Computed values

At the r2SCAN level, wurtz-kesterite Ag2ZnSiS4 (-1% [001] uniaxial strain) (remark: without LO-TO splitting) shows a top optical phonon of 519 cm-1.

According to r2SCAN, CuPt-ordered Ga0.5Al0.5As in R3m (0.5 GPa) (remark: without LO-TO splitting) has a top optical phonon of 367 cm-1.

According to BEEF-vdW, AuIn3As2Te2 in P-4m2 (remark: without LO-TO splitting) has a top optical phonon of 193 cm-1.

According to SevenNet-l3i5 (machine-learned potential), BaPdGeSi2 in I4mm (remark: without LO-TO splitting) has a top optical phonon of 277 cm-1.

According to r2SCAN, LaIn2NC2 in P-3m1 (remark: without LO-TO splitting) has a top optical phonon of 469 cm-1.

At the r2SCAN level, antiperovskite tetracobalt nitride (+1% [111] uniaxial strain) (remark: without LO-TO splitting) shows a top optical phonon of 668 cm-1.

According to MACE-MPA-0 (machine-learned potential), Ba2FeTaO6 in Fm-3m (on the lattice of Ba2AlTaO6) (remark: without LO-TO splitting) has a top optical phonon of 768 cm-1.

At the rVV10 level, FeC2N2S2 in C2/m (uniaxially strained by +1.5% along [100], zero transverse strain) (remark: not the ground state; without LO-TO splitting) shows a top optical phonon of 2045 cm-1.

At the MACE-MPA-0 (machine-learned potential) level, Na2SrGeCl6 in R3 (remark: without LO-TO splitting) shows a top optical phonon of 219 cm-1.

According to PBEsol, Na2TlInBr4 in P2/m (remark: without LO-TO splitting) has a top optical phonon of 150 cm-1.

According to rVV10, Zr2SnPtSe8 in P3m1 (under biaxial strain of +2% in the (0001) plane) (remark: without LO-TO splitting) has a top optical phonon of 230 cm-1.

At the PET-OMat-S (machine-learned potential) level, vanadium diarsenide (VAs2) in P6422 (remark: without LO-TO splitting) shows a top optical phonon of 204 cm-1.